Calculated properties

Task: estimate the PBE result for tetragonal RuNi6Al (P4/mmm, No. 123).
Answer: lattice constant a 5.066 Å, lattice constant c 3.611 Å, density 8.606 g/cm³ and mean distance to the nearest neighbour 2.532 Å

Task: estimate the PBE result for LuSe (P63mc) (remark: doubtful: it includes the strain energy of another functional's geometry).
Answer: energy relative to the rocksalt structure 418.1 meV/atom

Q: What does PBE give for trigonal InGa3Al2N6 (P3m1, No. 156) (+2.25% biaxial strain in the (0001) plane)?
A: The hole mass (harmonic mean over directions) is 0.718 m_e, the energy relative to the unstrained cell is 12.97 meV/atom and the mean in-plane stress, positive in tension is 7.486 GPa.

Q: What does r²SCAN give for tetragonal lithium indium telluride (I4/mcm, No. 140)?
A: The theoretical smallest direct gap is 1.025 eV.
Experiment gives LiInTe2 (chalcopyrite, I-42d) a band gap of 1.46 eV.

Task: estimate the PBE result for hexagonal Ti6GaBSb (P-6, No. 174) (+0.5% uniaxial strain along [0001]).
Answer: volume 16.1 Å³ per atom

Q: What does GFN1-xTB (tight binding) give for trigonal Ga2AlPAs2 (P3m1, No. 156) (-1.5% biaxial strain in the (11-20) plane)?
A: The energy relative to the unstrained cell is 3.790 meV/atom and the mean in-plane stress, positive in tension is -1.859 GPa.

Task: estimate the PBE result for orthorhombic MnNi2Zn (Pmmm, No. 47) (+1.5% shear strain between [010] and [100]).
Answer: theoretical band gap 0.00 eV

Q: What does Stillinger-Weber (force field) give for HgZnTe2 (P-4m2) (-1.5% biaxial strain in the (110) plane)?
A: The volume is 30.5 Å³ per atom.

Q: What does LDA give for WMo (Cmmm) (+1% biaxial strain in the (001) plane)?
A: The volume is 15.5 Å³ per atom.

Task: estimate the GFN1-xTB (tight binding) result for monoclinic Mo4SSe6Te (Pm, No. 6) (remark: doubtful: it relaxed to a cell whose proportions differ from the given one's by over 8%; without LO-TO splitting).
Answer: top optical phonon 341 cm⁻¹

Task: estimate the PBEsol result for a nanosheet of VSeTe (-1% biaxial strain in its plane).
Answer: largest spin moment on one atom 0.982 μB

Task: estimate the r2SCAN+rVV10 result for monoclinic SnGeSeTe (Pm, No. 6) (+3.6% shear strain between [100] and [010]).
Answer: mean distance to the nearest neighbour 2.669 Å, shortest distance from Ge to its first shell of neighbours 2.528 Å and longest distance from Ge to its first shell of neighbours 2.773 Å

Task: estimate the PBE result for tetragonal TiMoRh3Co3 (P-4m2, No. 115) (remark: doubtful: it includes the strain energy of another functional's geometry).
Answer: energy of formation -0.23 eV per atom

Task: estimate the PBE result for tetragonal Mg2PdZn (P4/mmm, No. 123) (remark: doubtful).
Answer: mean Fermi velocity 9.586 10⁵ m/s

Q: What does r²SCAN give for orthorhombic Hf4CN2 (Cmme, No. 67) (at 10 GPa)?
A: The longest distance from Hf to its first shell of neighbours is 2.255 Å and the change in volume is -3.885 %.

Q: What does SCAN give for tetragonal BaSnZr2O6 (I-42m, No. 121)?
A: The mean electron mass is 0.51 electron masses.

Task: estimate the PBEsol result for trigonal ScMn2Sb2 (P-3m1, No. 164) (+2.4% biaxial strain in the (0001) plane, other dimensions held) (remark: doubtful).
Answer: energy relative to the unstrained cell 10.91 meV/atom

Q: What does PET-OMat-S (machine-learned potential) give for monoclinic Hf2TiVO8 (C2/m, No. 12) (remark: without LO-TO splitting)?
A: The top optical phonon is 770 cm⁻¹.

Task: estimate the BLYP result for Sc3NiSi3 (C2/m).
Answer: volume 17.6 Å³ per atom

Task: estimate the PBE+U result for monoclinic Li4VCr3O8 (C2, No. 5).
Answer: energy of formation -2.43 eV per atom

Q: What does revPBE give for tetragonal zirconium nitride fluoride (P42/mmc, No. 131)?
A: The volume is 12.1 Å³ per atom.

Task: estimate the PBE+U result for beta-zinc pyrovanadate (+3% biaxial strain in the (010) plane).
Answer: mean electron mass 1.32 electron masses

Task: estimate the PET-OMat-S (machine-learned potential) result for rhombohedral Nb3V2N5 (R-3m, No. 166).
Answer: lowest optical phonon at the zone centre (negative if imaginary) 35.60 cm⁻¹

Task: estimate the LDA result for hexagonal PbCdTe2 (P-6m2, No. 187).
Answer: volume 36.7 Å³ per atom

Task: estimate the revPBE result for hexagonal Na6SbBi (P-6m2, No. 187) (-1% uniaxial strain along [0001]).
Answer: energy relative to the unstrained cell 0.440 meV/atom and uniaxial stress, positive in tension -0.404 GPa

Task: estimate the r2SCAN+D3(BJ) result for tetragonal bismuth oxybromide (P4/nmm, No. 129) (on the lattice of BiOCl).
Answer: mean electron mass 0.41 electron masses

Task: estimate the LDA result for NiCu2Sn (Pmmn).
Answer: density of states within about 0.2 eV of the Fermi level 0.422 states/eV per atom

Task: estimate the MACE-MPA-0 (machine-learned potential) result for tetragonal gallium selenide (I4/mcm, No. 140) (+2.4% uniaxial strain along [110], other dimensions held).
Answer: energy relative to the unstrained cell 2.240 meV/atom and uniaxial stress, positive in tension 1.207 GPa

Q: What does PBE+U give for ZnFeF5 (P-1)?
A: The energy of formation is -2.61 eV per atom.

Task: estimate the MACE-MPA-0 (machine-learned potential) result for hexagonal CaCdPb (P-62m, No. 189).
Answer: energy of formation -0.39 eV per atom

Task: estimate the PBEsol result for SrMg2CO (P3m1).
Answer: volume 15.5 Å³ per atom

Q: What does PBE give for InBAs2 (P-4m2) (+1.5% biaxial strain in the (001) plane)?
A: The lattice constant a is 3.840 Å, the lattice constant c is 5.769 Å, the density is 5.376 g/cm³, the mean distance to the nearest neighbour is 2.318 Å, the shortest distance from In to its first shell of neighbours is 2.612 Å and the longest distance from In to its first shell of neighbours is 2.612 Å.